DFT results

r2SCAN+D3(BJ) gives tantalum tungsten molybdenum sulfide (TaWMoS6) [P3m1, No. 156] (+1.5% (0001) biaxial strain, out-of-plane dimension fixed) a nearest-neighbor distance averaged over all atoms of 2.435 Å, a minimum distance from W to its nearest neighbors of 2.427 Å and a maximum first-shell W–neighbour separation r_max of 2.428 Å.

DFT-PBE gives intermetallic La2Sn [P6_3/mmc, No. 194] a ΔE_f of -0.60 eV per atom.